DFT (r2SCAN) gives Ca3Ni3Al in Cmcm an elastic constant (C11) of 107 GPa, an elastic constant (C12) of 43.4 GPa, an elastic constant (C13) of 47.6 GPa, an elastic constant (C22) of 78.3 GPa, an elastic constant (C23) of 39.2 GPa and an elastic constant (C33) of 105 GPa.
DFT (r2SCAN) predicts that Mg8Pt2Au in C2/m has a states at Fermi level with spin-orbit coupling of 0.35 per eV per atom.